| compound | space group | case | functional | result | experiment |
|---|---|---|---|---|---|
| Cs$_2$Ba$_2$STe$_2$ | C2/m, No. 12 | on the lattice of Cs2Pb2STe2 | CAM-B3LYP | theoretical smallest direct gap 5.702 eV | - |
| Ta$_2$Se$_3$ | P2$_1$/m, No. 11 | +3% biaxial strain in the (001) plane | DFT-r2SCAN | volume 21.2 Å³ per atom | - |
| Pt$_5$Li | P4/mmm, No. 123 | on the lattice of Pt5Cu | DFT-PBEsol | bulk modulus 135 GPa | - |
| AgZnGaS$_3$ | Cm, No. 8 | - | DFT-HSE06 | shortest distance from Zn to its first shell of neighbours 2.306 Å; longest distance from Zn to its first shell of neighbours 2.407 Å | - |
| CoZn$_6$Pd | P4/mmm, No. 123 | at 15 GPa | BEEF-vdW | density of states within about 0.2 eV of the Fermi level 0.475 states/eV per atom | - |
| Ba$_5$SrTi$_4$O$_{14}$ | Amm2, No. 38 | +1% uniaxial strain along [001] | DFT-HSE06 | theoretical smallest direct gap 3.376 eV | - |
| Ba$_2$SeH$_2$ | I4/mmm, No. 139 | - | DFT-r2SCAN | energy of formation -1.30 eV per atom | - |
| Mg$_2$Hf$_2$Mn | I4/mmm, No. 139 | - | PET-OMat-S (machine-learned potential) | volume 19.8 Å³ per atom | - |
| Cu$_2$SrSnSe$_4$ | I$\bar{4}$2m, No. 121 | at 2 GPa | DFT-PBEsol | volume 23.0 Å³ per atom | - |
| Sn$_5$S$_7$ | P$\bar{3}$m1, No. 164 | +1.6% biaxial strain in the (0001) plane | r2SCAN+rVV10 | volume 23.5 Å³ per atom | - |
| FePt$_2$Co | Pmmm, No. 47 | - | PET-OMat-S (machine-learned potential) | bulk modulus 68 GPa | - |
| Zn4SnTe4Se | Cm | - | DFT-HSE06 | theoretical smallest direct gap 1.931 eV | - |
| c-TiS$_2$ | - | - | DFT-HSE06 | theoretical band gap 0.22 eV | TiS2 (1T, P-3m1): band gap = 0.17 eV |
| Co2NiCu | P21/m | - | PET-OMat-S (machine-learned potential) | lowest optical phonon at the zone centre (negative if imaginary) 83.70 cm⁻¹ | - |
| TaCo$_4$Ge$_5$ | P4/mmm, No. 123 | - | DFT-HSE06 | volume 13.1 Å³ per atom | - |
| Co3NiSe4S4 | C2/m | - | r2SCAN+rVV10 | lattice constant a 9.874 Å; lattice constant b 6.752 Å; lattice constant c 7.623 Å; density 5.722 g/cm³; mean distance to the nearest neighbour 2.268 Å; β of the conventional cell 129.1 ° | - |